First-principles data

Fe [Im$\bar{3}$m, cubic], Cl at an interstitial site, ferromagnetic, another low site, Cl next to 5 Fe, 1.47 Å from the nearest ideal Fe site
functional: PBEsol on rescaled RPBE geometries
remark: not checked against measurements; the small cell strains the interstitial, raising its energy
site energy relative to the RPBE ground-state site (Cl with 6 Fe neighbours), no zero-point correction: -0.11 eV

Nb$_4$N$_3$ (niobium nitride) [I4/mmm, tetragonal], F at an interstitial site, another low site, F next to 6 Nb and 12 N, 2.07 Å from the nearest ideal Nb site
functional: RPBE on rescaled r2SCAN geometries
remark: not checked against measurements; the lowest interstitial has a host atom off its site, which may take a high barrier to reach
E − E$_{ref}$ (no ZPE, ref. = most stable site in r2SCAN, with F adjacent to 6 Nb + 6 N and host N moved off-lattice): 0.26 eV

Pd [Fm-3m], interstitial Ar, another low site, Ar takes a site of Pd and pushes that atom out, Ar next to 13 Pd, host Pd displaced off the lattice sites, 0.06 Å from the nearest ideal Pd site
functional: RPBE on rescaled r2SCAN geometries
remark: not checked against measurements; run without spin, though r2SCAN would give the crystal moments; the small cell strains the interstitial, raising its energy
ΔE vs. r2SCAN ground-state site (Ar coordinated by 13 Pd, off-site host Pd), excl. ZPE: 0.08 eV

IrO$_2$ (iridium oxide) [P4$_2$/mnm, tetragonal], Cl at an interstitial site, another low site, Cl takes a site of O and pushes that atom out, Cl next to 3 Ir and 5 O, host O displaced off the lattice sites, 0.38 Å from the nearest ideal O site
functional: PBEsol on rescaled r2SCAN geometries
remark: not checked against measurements
E − E$_{ref}$ (no ZPE, ref. = most stable site in r2SCAN, with Cl adjacent to 3 Ir + 2 O and host O moved off-lattice): 0.03 eV

Ni-Al compound Ni$_2$Al$_3$ [P$\bar{3}$m1, trigonal], C at an interstitial site, another low site, C next to 5 Al, host Ni displaced off the lattice sites, 0.71 Å from the nearest ideal Ni site
functional: PBEsol on rescaled r2SCAN geometries
remark: not checked against measurements
ΔE without ZPE vs. the lowest-energy r2SCAN site (C next to 1 Ni and 4 Al): 0.04 eV

V$_2$N (vanadium nitride) [P$\bar{3}$1m, trigonal], C at an interstitial site, another low site, C takes a site of N and pushes that atom out, C next to 6 V, host N displaced off the lattice sites, 0.01 Å from the nearest ideal N site
functional: r2SCAN+rVV10 on rescaled r2SCAN geometries
remark: not checked against measurements; the lowest interstitial has a host atom off its site, which may take a high barrier to reach
E − E$_{ref}$ (no ZPE, ref. = most stable site in r2SCAN, with C adjacent to 6 V + 1 N and host N moved off-lattice): 0.06 eV

TiTaN$_2$ (titanium tantalum nitride) [I4$_1$/amd, tetragonal], F at an interstitial site, another low site, F next to 2 Ti and 1 Ta and 4 N, host N displaced off the lattice sites, 0.78 Å from the nearest ideal N site
functional: r2SCAN+rVV10 on rescaled r2SCAN geometries
remark: not checked against measurements; the real crystal is probably full of vacancies, unlike this ideal one
ΔE above the r2SCAN lowest-energy site, where F has 1 Ti, 2 Ta and 4 N neighbors and host N is displaced off its lattice sites, excluding ZPE: 0.11 eV